{"compound": "tetragonal CoRhGa2", "space_group": "P4/mmm, #123", "method": "r2SCAN", "occupation n_4p per Ga atom": 2.2, "Ga 4p-band center vs. EF (occupied states) [eV]": -4.71}
{"compound": "orthorhombic CaNi5P3", "space_group": "Cmcm, #63", "method": "r2SCAN", "density of states at the Fermi level [per eV per atom]": 0.45}
{"compound": "trigonal Cs2NaMnBr6", "space_group": "P-3m1, #164", "method": "r²SCAN+U+rVV10", "Mn–Br nearest-neighbor distance [angstrom]": 2.61, "Na–Br nearest-neighbor distance [angstrom]": 2.85, "Cs–Br nearest-neighbor distance [angstrom]": 3.73}
{"compound": "tetragonal GdBi3O4Br4", "space_group": "P4mm, #99", "method": "r²SCAN+rVV10", "occupation n_5d per Gd atom": 1.2, "mean energy of the filled gadolinium 5d states measured from the valence band edge [eV]": -2.82, "occupation n_4f per Gd atom": 7.1, "mean energy of the filled gadolinium 4f states measured from the valence band edge [eV]": -3.22, "occupation n_6s per Bi atom": 1.8, "mean energy of the filled bismuth 6s states measured from the valence band edge [eV]": -8.57}
{"compound": "rhombohedral RbBe2VF8", "space_group": "R-3, #148", "method": "r²SCAN+U", "Be–F nearest-neighbor distance [angstrom]": 1.48, "V–F nearest-neighbor distance [angstrom]": 1.94, "Rb–F nearest-neighbor distance [angstrom]": 2.91}
{"compound": "cubic PrTl3", "space_group": "Pm-3m, #221", "expt.": "formation enthalpy = -0.4745 eV/atom (AuCu3 type, 298 K, DTA)", "method": "r2SCAN", "ΔHf [eV per atom]": -0.40}
{"compound": "tetragonal CuZnAl4", "space_group": "I4_1/amd, #141", "method": "r2SCAN", "reflectance at 450 nm [%]": 76, "reflectance at 550 nm [%]": 57, "reflectance at 633 nm [%]": 43, "reflectance at 650 nm [%]": 41}
{"compound": "monoclinic Eu5Rh2", "space_group": "C2/c, #15", "method": "r2SCAN", "worst-axis ρ0λ [×10⁻¹⁶ Ω m²]": 55.9, "spin polarization of the current [%]": -44}
{"compound": "hexagonal Ti3FeCu2Al3", "space_group": "P-62m, #189", "method": "r2SCAN", "density of states at the Fermi level [per eV per atom]": 0.53}
{"compound": "orthorhombic Pd3CuAl", "space_group": "Cmcm, #63", "method": "r2SCAN", "average interband contribution to Im(ε) in the 800–2500 nm range": 34}
{"compound": "cubic Rb2NiCl6", "space_group": "Fm-3m, #225", "method": "r²SCAN+U+rVV10", "conduction-band effective mass [m_0]": 0.90}
{"compound": "tetragonal NbVFe2", "space_group": "P4/mmm, #123", "method": "r2SCAN", "ΔHf [eV per atom]": 0.01}
{"compound": "orthorhombic ScZnInGa", "space_group": "Pmmm, #47", "method": "r2SCAN", "ε″ (interband, 3 eV)": 12, "ε″ (interband, 5 eV)": 9.3}
{"compound": "orthorhombic TlCoUSe3", "space_group": "Cmcm, #63", "method": "r²SCAN+rVV10 shifted to the HSE06 gap", "computed absorption onset relative to the band gap [eV]": 0.07, "lowest photon energy with direct absorption coefficient α_dir ≥ 10 μm⁻¹ [eV]": 1.93, "direct optical absorption coefficient α at λ = 589 nm [per μm]": 10, "theoretical maximum power conversion efficiency of a 0.5 μm thick solar cell from direct absorption [%]": 26.5}
{"compound": "orthorhombic YAlSn", "space_group": "Cmcm, #63", "method": "r2SCAN", "computed band gap Eg [eV]": 0.00}
{"compound": "monoclinic Li3PrPm2Se6", "space_group": "C2/m, #12", "method": "r2SCAN", "energy separation between the two highest valence bands [eV]": 0.16}